| Compound | System | Functional | Remark | Initial-state contribution to the Ga 1s binding energy shift from the average over Ga atoms in the defect-free film [eV] | Ga 1s binding energy shift without final-state effects, relative to the same atom in the absence of the defect [eV] |
|---|---|---|---|---|---|
| amorphous InGaZnO4 of low density (5.53 g/cm³) | Ga atom (bonded to 4 O; 2.39 Å from the defect) at interstitial H (charge -1; as a hydroxyl; nearest metals Ga at 2.4 Å, In at 2.6 Å, In at 2.8 Å, Ga at 2.8 Å and In at 2.8 Å) | r2SCAN | not checked against measurements; a learned potential made the glass; the structure isn't a minimum in HSE06; metals trap two of the electrons, and in HSE06 such forms are almost never as stable as charge +1; includes a lasting rearrangement of the glass; without the cell's charged background, about 0.2 eV higher per unit of positive charge; with the core hole its sign may differ | 0.09 | -0.03 |